DFT results

LiSeAsS in Cm; GAM (remark: doubtful); direction-averaged optical dielectric constant: 14.45; orientationally averaged refractive index in the long-wavelength limit: 3.801
UNCl in P4/nmm, +3% uniaxial strain along [001]; r2SCAN; net magnetic moment μ: 0.67 μB/atom
Sc3FeIn in Pm-3m; r2SCAN; heat of formation: -0.01 eV atom⁻¹
Ta2TiSiC4 in P3m1, ordering with P3m1 symmetry, 30% of pairs unlike; rSCAN (remark: doubtful: it includes the strain energy of another functional's geometry); E − E(P3m1 order, 40% unlike pairs): -10.58 meV atom⁻¹
PtNi in R-3m, FM ordering; r2SCAN; net magnetic moment μ: 0.55 μB/atom; vs lab value: PtNi (disordered, Fm-3m): saturation moment per atom = 0.25 μB (disordered, vibrating sample magnetometer)
Ba4N2S in Fd-3m; PBEsol; calculated bandgap: 0.69 eV
MgCdTe2 in P-4m2; PBEsol+D3(BJ); bulk modulus: 41 GPa
CsLaSn2O6 in P4/mmm, -1% uniaxial strain along [001]; r2SCAN; cell volume per atom: 13.9 Å³ per atom
Hf2Ga2C in R-3m; r2SCAN (remark: without LO-TO splitting); highest-frequency Γ mode without LO–TO splitting: 617 cm-1
Ni3Sb in P63/mmc, at 20 GPa; r2SCAN; change in cell volume: -8.316 %
rutile VO2 in P42/mnm, +3.38% shear strain between [110] and [001]; PBEsol; electronic DOS in a window of about ±0.2 eV centered on the Fermi energy: 0.510 states/eV per atom; spin polarization ratio near the Fermi energy: 81.66 %; maximum local spin moment: 0.864 μ_B; E_strained − E_unstrained: 4.640 meV atom⁻¹; shearing stress (τ): 4.538 GPa
LaFe4Al8 in I4/mmm, spins ferromagnetic; PBEsol; calculated bandgap: 0.00 eV
In3Al2Sb2As3 in Imm2, +1% isotropic strain within the (010) plane; PBEsol; E_strained − E_unstrained: 1.837 meV atom⁻¹; avg. in-plane stress (+ = tension): 1.039 GPa
Pt3Ni3GeSi2 in I-4m2, at 2 GPa; PBEsol; cell volume per atom: 14.1 Å³ per atom
K3MoSe4 in I-43m, on the lattice of K3MoS4; PBEsol; net magnetic moment μ: 0.09 μB/atom
WMo3Se8 in P-6m2; LDA; harmonic average of the effective mass of holes over crystal directions: 1.073 mₑ
SrPd2In in R-3m; PBEsol; cell volume per atom: 23.4 Å³ per atom
AgCd2AlSe4 in Cm; HSE06; minimum first-shell distance around Cd: 2.577 angstrom; maximum first-shell bond length around cadmium: 2.760 angstrom
Ba2PbBr3I3 in P3; EV93; electron band mass: 1.23 mₑ
In2B4PSb5 in P3m1, -1.5% isotropic strain within the (0001) plane; rev-vdW-DF2; cell volume per atom: 21.6 Å³ per atom
Bi6O8S in R-3, at 5 GPa; SevenNet-l3i5 (machine-learned potential); cell volume per atom: 16.6 Å³ per atom
C18H8N4O2 in C2/m, at 2 GPa; SG4 (remark: doubtful); electron band mass: 1.40 mₑ
CsVAs2O7 in C2, +1.5% isotropic strain within the (010) plane; vdW-DF-cx; maximum local spin moment: 1.804 μ_B
Sn2Cd2Se3Te in C2/m; PBEsol; cell volume per atom: 25.5 Å³ per atom
YReNi4 in F-43m; MACE-MPA-0 (machine-learned potential); cell volume per atom: 13.9 Å³ per atom
NiRu7 in P-6m2, -1.5% biaxial strain in the (10-10) plane, other dimensions held; PBEsol; reflectivity at 589 nm: 69.31 %; refractive index at 589 nm: 4.964; extinction coefficient κ (λ = 589 nm): 5.397; refractive index at 193 nm: 0.797; extinction coefficient κ (λ = 193 nm): 2.730
InGa2Al3P6 in P3m1; r2SCAN; S-wave velocity of the polycrystalline material: 3.787 km s⁻¹; θ_D from elastic constants: 452.5 K
Sn2LaTaO6 in R-3; r2SCAN; harmonic average of the effective mass of holes over crystal directions: 0.702 mₑ; polycrystalline shear modulus in the Voigt-Reuss-Hill approximation: 29.72 GPa; isotropic Young's modulus in the Voigt–Reuss–Hill (VRH) scheme: 78.30 GPa; elastic constant C11: 118.8 GPa; elastic constant C12: 90.88 GPa
Sc4Co2NiZn in R-3m, +1.5% uniaxial deformation along [1-100]; r2SCAN; cell volume per atom: 16.0 Å³ per atom
MnFe3Co3 in Fmm2; PBEsol; lowest optical phonon frequency at Γ (imaginary shown as negative): 55.62 cm-1
cadmium dolomite (CdMgC2O6); r2SCAN; heat of formation: -1.89 eV atom⁻¹
Sc5PdSi4 in P4/mmm; PET-OMat-S (machine-learned potential); cell volume per atom: 18.0 Å³ per atom